Calculations on intermetallic UCo (space group I213, cubic) with r²SCAN yield a lattice constant a of 6.260 Å. As measured, UCo (I213) has a = 6.355 Å (UCo type, bcc).
With r²SCAN, we obtain for intermetallic Hf12TiAl3 (space group P4/mmm, tetragonal) a lattice constant a of 4.342 Å and a lattice constant c of 17.38 Å.
With r²SCAN, we obtain for α-tungsten trioxide (space group P4/nmm, tetragonal) a lattice constant a of 5.300 Å and a lattice constant c of 3.970 Å. In experiments on it, a = 5.25, c = 3.915 Å (α (tetragonal), phase stable 720 to 900 C).
Calculations on Sn substituting for Hf in ScHfN2 (space group P4/mmm) (1 in 8) with r²SCAN yield a lattice constant a of 3.195 Å, a lattice constant c of 4.491 Å, a mean distance from the doped site to its 6 nearest neighbours of 2.234 Å and a change in volume per atom of 0.390 %.
Calculations on intermetallic MnFePdNi (space group Cm, monoclinic) with GGA-PBEsol yield a lattice constant a of 4.472 Å, a lattice constant b of 2.565 Å and a lattice constant c of 8.326 Å.
With r²SCAN, we obtain for In5Bi2Te (indium bismuth telluride) (space group Fmm2, orthorhombic) a lattice constant a of 11.45 Å, a lattice constant b of 12.28 Å and a lattice constant c of 6.753 Å.
Calculations on intermetallic Ti3CuGa3 (space group C2/m, monoclinic) with r²SCAN yield a lattice constant a of 10.29 Å, a lattice constant b of 3.114 Å, a lattice constant c of 14.04 Å, a density of 6.444 g/cm³, a mean distance to the nearest neighbour of 2.528 Å and a β of the conventional cell of 107.6 °.
Calculations on substitutional scandium on the zirconium site (Sc_{Zr}) in intermetallic Hf3Zr3FeBi2 (space group P31m, trigonal) (on 1 of 9 sublattice sites) with r²SCAN yield a lattice constant a of 7.794 Å, a lattice constant c of 3.724 Å, a mean distance from the doped site to its 13 nearest neighbours of 3.298 Å and a change in volume per atom of 0.650 %.
With r²SCAN, we obtain for substitutional rhodium on the tungsten site (Rh_{W}) in D019 WIr3 (on 1 of 6 sublattice sites) a lattice constant a of 5.506 Å, a lattice constant c of 4.390 Å, a mean distance from the doped site to its 12 nearest neighbours of 2.746 Å and a change in volume per atom of -0.248 %.
Calculations on substitutional cobalt on the rhodium site (Co_{Rh}) in intermetallic Mg2RhAl3 (space group R-3m, rhombohedral) (on 1 of 4 sublattice sites) with r²SCAN yield a lattice constant a of 5.267 Å, a lattice constant c of 12.34 Å, a mean distance from the doped site to its 6 nearest neighbours of 2.506 Å and a change in volume per atom of -1.046 %.
Calculations on substitutional chromium on the silicon site (Cr_{Si}) in beta-K2SO4-type barium orthosilicate (on 1 of 4 sublattice sites) with HSE yield a lattice constant a of 7.527 Å, a lattice constant b of 5.833 Å, a lattice constant c of 10.37 Å, a mean distance from the doped site to its 4 nearest neighbours of 1.751 Å and a change in volume per atom of 1.549 %.
With r²SCAN, we obtain for substitutional aluminum on the iron site (Al_{Fe}) (site 2 of 3) in intermetallic Fe5Pt4Ni7 (space group Pmmm, orthorhombic) (10% Al doping) a lattice constant a of 3.661 Å, a lattice constant b of 3.656 Å, a lattice constant c of 14.80 Å, a mean distance from the doped site to its 12 nearest neighbours of 2.624 Å and a change in volume per atom of 0.124 %.
With HSE, we obtain for P substituting for O in AuOCl (space group R-3) (1 in 12) a lattice constant a of 13.86 Å, a lattice constant c of 6.542 Å, a mean distance from the doped site to its 3 nearest neighbours of 2.252 Å and a change in volume per atom of 3.740 %.
Calculations on substitutional praseodymium on the lanthanum site (Pr_{La}) in La3BiO6 (lanthanum bismuth oxide) (space group R-3, rhombohedral) (on 1 of 12 sublattice sites) with GGA-PBEsol yield a lattice constant a of 10.16 Å, a lattice constant c of 11.86 Å, a mean distance from the doped site to its 6 nearest neighbours of 2.387 Å and a change in volume per atom of -0.463 %.
With r²SCAN, we obtain for W substituting for Hf in HfCoSi (space group Pnma) (25% W) a lattice constant a of 6.259 Å, a lattice constant b of 3.727 Å, a lattice constant c of 7.031 Å, a mean distance from the doped site to its 16 nearest neighbours of 2.898 Å and a change in volume per atom of -3.844 %.
With HSE, we obtain for substitutional calcium on the tantalum site (Ca_{Ta}) in Ba2LaTaO6 (barium lanthanum tantalum oxide) (space group R-3, rhombohedral) (on 1 of 4 sublattice sites) a lattice constant a of 6.176 Å, a lattice constant c of 14.91 Å, a mean distance from the doped site to its 6 nearest neighbours of 2.275 Å and a change in volume per atom of 1.932 %.